First-principles data

| compound | symmetry | theory | result |
|---|---|---|---|
| Fe$_{3}$B | Cmcm | r2SCAN meta-GGA | site-resolved magnetic moment (B) -0.21 μB |
| Cs2AgNpI6 | P-3m1 | r2SCAN+U | site-resolved magnetic moment (Np) 3.85 μB |